{"formula": "MgZn3Se4", "sg": "P-43m", "case": "Rh on Zn's site, an ordered alloy", "xc": "hybrid DFT (HSE06)", "free-to-bound emission linewidth at room temperature (hole capture in charge state -1) [eV]": 0.33}